* gaseous SnCl2(AsH3), name: (arsine)dichlorotin: G0W0@ωB97X-D3(BJ)//ωB97X-D3(BJ) vertical ionization energy from occupied level 1 (counted from the HOMO, degenerate levels as one) 9.3 eV
* the first transition state in the aqueous cleavage of the Si-O bond of SiF3-OHf(OH)3 (a cluster model of a silicate of Hf) by HF2⁻, 3 further explicit waters, etchant at 1 mol/L, associative path; at this point: Si-F forms: ωB97M-V/SMD//B3LYP-D4 Wiberg index of the scissile Si–O bond to the leaving group 0.87, intrinsic atomic orbital partial charge on the central silicon atom 2.06 e, IAO charge on the leaving O -0.96 e, WBI of the forming Si–F bond 0.15
* zincblende SiGe, substitutional Ag on the Si site, alloy with ordered site occupancy, spin-only moment 1 μ_B at charge state 0, 2 μ_B at charge state -1: DFT-HSE06 (remark: the spin is unsure) generalized coordinate change ΔQ, charge states 0/-1 1.95 amu^½ Å, maximum displacement of any atom between the q = 0 and q = -1 geometries 0.09 Å
* the reaction Ir(cod)(Cp)* → Ir(cyclo[CCHCHCHCH])(cod)* + H* on Ir(111) precovered with 5.6 CO per nm², 1.61 nm² cell, cod: 1,5-cyclooctadiene: r2SCAN+rVV10//rev-vdW-DF2 (remark: the same calculation in rev-vdW-DF2 missed its lab check on clean surfaces' barriers; the barrier may be too low, as DFT didn't follow the whole path; the top lies below the separated reactants or products) activation energy from the adsorbed reactant -0.08 eV, change in apparent activation energy relative to the clean surface, both measured from the gas phase 0.01 eV
* bare a-Al2O3, Cl atom (bonded to Ti; Cl-Ti 2.23 Å) of intact adsorbed TiCl4, surface concentration Γ = 0.90 nm⁻²: r2SCAN+rVV10 (remark: one small patch, and a learned potential made the glass; at best metastable, as a reacted form is lower) height above the topmost non-hydrogen atom of the adsorbate-free surface 3.6 Å
* interstitial Cl inside the layer in free-standing monolayer ZrNCl (β): rev-vdW-DF2 (remark: the same atoms are lower as another defect; not checked against measurements) binding energy of the free neutral atom to the sheet (positive if bound) -2.80 eV
* selenium-doped AlAs (F-43m) with a dopant concentration of 6.8×10²⁰ atoms/cm³ (3.12% of the arsenic replaced), neutral dopants in a periodic supercell, undoped r2SCAN lattice parameters, without SOC: HSE06 on r2SCAN geometries (remark: not checked against measurements) energy shift on doping of the lowest component of the split conduction band minimum -0.166 eV, Bloch spectral weight of the lowest-lying level of the split CB edge 32 %, doping-induced shift of the second-lowest level of the split conduction band edge -0.014 eV, spectral weight of the second-lowest sublevel of the split CBM 67 %
* α-cristobalite SiO2(101) with a single-silanol density of 4.9 nm⁻², band of the rock of CH3 bonded to Si (mixed with the antisymmetric Si-C stretch of CH3 bonded to Si; the 2nd highest in wavenumber of 3 such; 2 modes per cell) at the reacting site before the step O-SiMe3* + MoO2Cl2 → O-MoO2Cl* + SiMe3Cl (earlier: SiMe3(NMe2) binds at O-H and loses NMe2 as HNMe2), 1.6 nm² supercell: DFT-PBEsol (remark: such values missed their lab check in r2SCAN+rVV10) intensity-weighted ⟨ν̃_harm⟩ 740 cm⁻¹
* amorphous ternary oxide containing gallium and zinc in a mole ratio of 1 to 1, O atom (bonded to 1 Ga and 2 Zn; 3.66 Å from the defect) at an O vacancy (charge 0; the missing O was bonded to 3 Ga; nearest metals Ga at 1.5 Å, Ga at 1.9 Å, Ga at 2.1 Å, Zn at 3.2 Å and Zn at 3.6 Å): HSE06 on r2SCAN geometries (remark: such values missed their lab check; a learned potential made the glass; includes a lasting rearrangement of the glass) ¹⁷O NMR quadrupolar coupling parameter C_Q 4.91 MHz
* interstitial O in a non-crystalline In-Ga-Zn mixed oxide (In:Ga:Zn = 1:1:4 by moles of metal), site hosting a peroxo group at defect charge 0, one O having Zn and In neighbors at 2.00 and 2.20 Å respectively, its partner two Zn at 1.97 and 1.99 Å: HISS (remark: a learned potential made the glass; not checked against measurements, and a related check on crystals missed; a single hole may be bound too weakly; one site in one model; includes a lasting rearrangement of the glass; a lower form of another sort isn't counted) correlation energy U -0.83 eV
* beta-Si3N4 (space group P63/m), Mg on Si's site next to Ti on Si's site, charge -2, atom: N with 1 Si at 1.66 Å, 1 Ti at 1.77 Å and 1 Mg at 1.95 Å, 1.8 Å from the defect: DFT-r2SCAN N Bader charge q (ground state) -1.87 e, change in N Bader charge relative to the perfect crystal 0.44 e
* N_O in amorphous Ga-Zn oxide (Ga:Zn = 1:2), O site originally coordinated by two Ga (1.89, 1.95 Å) and two Zn (2.09, 2.15 Å), Fermi level at the CBM, relative to ½N2 and ½O2: HSE06 (relaxed in HSE06) (remark: a learned potential made the glass; not checked against measurements, and a related check on crystals missed; one site in one model; may include the glass's own relaxation) defect formation energy E^f[X^q] for q = +1 4.93 eV, defect formation energy E^f[X^q] for q = 0 4.29 eV, defect formation energy E^f[X^q] for q = -1 3.07 eV
* cubic Mo (space group Im-3m, no. 229), substitutional-interstitial Al-B pair (Al on the Mo site), 108-site cell, d_pair = 3.51 Å, 2 host neighbors in common, CN(B–Mo) = 6: PBEsol on rescaled r2SCAN geometries (remark: not checked against measurements; too high if a lone guest has a lower form; the interaction reaches far, so further shells and periodic images may matter) binding energy of the complex (positive if association is favoured) 0.123 eV
* bare C54-TiSi2(001), N atom (bonded to H, and to 2 Si and 2 Ti of the surface) of intact adsorbed NH, coverage 0.64 per nm²: r2SCAN+rVV10 (remark: the thin slab distorts; the surface is metastable, as it has a lower form) interatomic distance between bonded N and H atoms 1.02 Å, distance from N to the nearest surface Si atom 1.83 Å, longest N–Si(surf) bond length 1.84 Å, distance from N to the nearest surface Ti atom 2.44 Å, longest N–Ti(surf) bond length 2.53 Å, height above the topmost non-hydrogen atom of the adsorbate-free surface 0.8 Å
* gaseous SnF, name: tin monofluoride: binary-encounter-Bethe (BEB) theory on G0W0 levels//ωB97X-D3(BJ) (remark: not checked against measurements) total ionisation cross section σ_ion for 50 eV electrons 5.34 Å², total ionisation cross section σ_ion for 70 eV electrons 5.46 Å², total ionisation cross section σ_ion for 100 eV electrons 5.21 Å², total ionisation cross section σ_ion for 200 eV electrons 4.10 Å², total ionisation cross section σ_ion for 500 eV electrons 2.43 Å², total ionisation cross section σ_ion for 1000 eV electrons 1.48 Å²
* bare ZrN(100) surface, ordered monolayer of the thiol C8H18S (R-SH → RS* + ½ H2, R = octyl), Γ = 3.18 molecules nm⁻², 1/cell: rev-vdW-DF2 number of tail bonds in the gauche conformation 0 per cell, average number of molecule–surface bonds 2 per molecule, mean bond length between adsorbate S and surface Zr 2.75 Å
* uncovered, distorted (100) face of TaN in its cubic phase, N atom (bonded to H and 2 C, and to Ta of the surface) of intact adsorbed pyrrole, surface concentration Γ = 0.65 nm⁻²: r2SCAN+rVV10 (remark: the thin slab distorts; the surface is metastable, as it has a lower form) interatomic distance between bonded N and H atoms 1.02 Å, interatomic distance between bonded N and C atoms 1.55 Å, distance from adsorbate N to the bonded surface Ta atom 2.27 Å, height above the topmost non-hydrogen atom of the adsorbate-free surface 1.4 Å
* bare m-ZrO2(-111) surface, Si atom (bonded to H and 3 Cl, and to O of the surface) of intact adsorbed SiHCl3, surface concentration Γ = 0.75 nm⁻²: HSE06 ΔSCF on r2SCAN+rVV10 geometries (remark: not checked against measurements; at best metastable, as a reacted form is lower) Si 2p3/2 BE relative to that of Si coordinated to H and 3 Cl in SiHCl3 vapor -1.43 eV
* 4H-SiC, defect pair of substitutional Ti on the Si site and substitutional Cl on the C site, 4H, charge -1, S=1, C_k and Si_k sites, nearly Cs-symmetric: DFT-HSE06 total carbon spin population 0.29 electrons, total chlorine spin population 0.07 electrons, total silicon spin population 0.34 electrons, total titanium spin population 1.30 electrons
* bare InAs(111)B surface in its (2×2) phase, reaction AsH3(g) → AsH2* + H* (dissociative adsorption) at two atoms of one trimer (bare As and bare As), surface cell area 1.92 nm²: rev-vdW-DF2//r2SCAN+rVV10 (remark: not checked against measurements) adsorption energy of the reactant before it reacts (negative values mean binding) -0.24 eV
* Al4Sb3As (space group P-43m), Br on As's site, an ordered alloy, with the pure elements as reservoirs: rev-vdW-DF2 with HSE06 band edges (remark: not checked against measurements) formation energy for E_F in the middle of the band gap 1.36 eV, equilibrium charge state for a mid-gap Fermi level 2 e
* an O vacancy in amorphous In2O3, Fermi level at the conduction band minimum, against ½O2: HSE06 (relaxed in HSE06) (remark: a learned potential made the glass; not checked against measurements) standard deviation among samples of the formation energy at the energetically most favorable site, charge +2 0.21 eV
* MoN/o-ZrO2/MoN stack in short circuit ((001)-oriented Pca2_1 film, N-terminated (0001) electrodes), MFM stack with abrupt interfaces, single-domain FE of 8 cation layers, NiAs-type MoN strained to the FE lattice, P counted from nonpolar cubic fluorite: HSE06 band edges on the r2SCAN+rVV10 line-up (remark: this method missed its lab check; the electrode is strained by up to 7.6%; an electrode reconstructed) Schottky barrier for holes Φ_Bp (P toward the contact) 1.78 eV
* baddeleyite-type HfO2, defect pair of substitutional Si on the Hf site and substitutional Ca on the Hf site, charge -1, spin 1/2, about C1 symmetry, nucleus: Hf with 7 O at 1.99 to 2.27 Å, 2.24 Å from the atom with the most spin: r2SCAN on HSE06 geometries (remark: this charge is never the stable one) Voronoi spin population of the atom -0.013 electrons